PBEsol run on α-GaAgO2, uniaxial strain ε = +1.6% along [0001] (remark: doubtful) finished: hole mass (harmonic mean over directions) = 0.658 m_e
r2SCAN run on MnMgRb2F6 (Fm-3m), FM spin arrangement finished: mean electron mass = 0.48 m_e